Within r2SCAN+rVV10, the reaction Li* + F* + CF3COOH(g) → Li(CF3COO)* + HF(g) at a top Li atom (originally bonded to 5 F) on (100) LiF (A = 1.18 nm² per surface cell) (remark: not checked against measurements) is found to have a ΔE_rxn for the ligand-uptake step of 0.26 eV.

Within optB88-vdW//rev-vdW-DF2, CH₃CH₂I* → CH₂CH₂I* + H* on Rh(111) precovered with 3.0 PF₃/nm² (lateral cell area: 1.01 nm²) (remark: not checked against measurements; an adsorbed state may be short-lived) is found to have a ΔEr (each adsorbed species calculated separately) of 0.50 eV.